compound & case & method & remark & binding energy (positive if bound) relative to interstitial H 6.5 Å into the Si (Fermi level at the VBM of Si) [eV] & binding energy (positive if bound) relative to interstitial H 6.5 Å into the Si (Fermi level at mid-gap of Si) [eV] & binding energy (positive if bound) relative to interstitial H 6.5 Å into the Si (Fermi level at the CBM of Si) [eV] \\
\hline
O-vacancy–H complex near the interface of HfO2 on SiO2 on Si(001) (model 2) & 0.0 Å inside the Si from interface 1, where its top (001) surface meets SiO2 & r²SCAN & one site in one model; not checked against measurements & 0.90 & 0.90 & 0.77 \\